* CaAl6S4O28H12 (#166): r²SCAN+rVV10 band-gap shift per unit pressure 73.2 meV/GPa, calculated volume deformation potential of the band gap a_V -4.70 eV, bulk modulus 64.2 GPa
* La6Sn2BiSe3 (C2/m): r²SCAN+rVV10 Sn-site V_zz 0.77 ×10²¹ V/m², EFG asymmetry parameter η at the Sn site 0.08, Bi-site V_zz 5.48 ×10²¹ V/m², EFG asymmetry parameter η at the Bi site 0.51, absolute value of eQV_zz/h at the bismuth nucleus 55.9 MHz, highest pure quadrupole resonance frequency of bismuth 9.11 MHz